Simulation summary

When Y diffusing interstitially in cubic WN (tungsten mononitride) [No. 221] is calculated with DFT (r2SCAN), the Bader charge on Y at the saddle point is 1.64 e, the local magnetic moment on Y in the transition state is 0.01 μB, the transition-state relaxation volume is 20.1 Å3, the minimum Y-N distance at the transition state is 2.18 Å and the minimum Y-W distance at the transition state is 2.82 Å.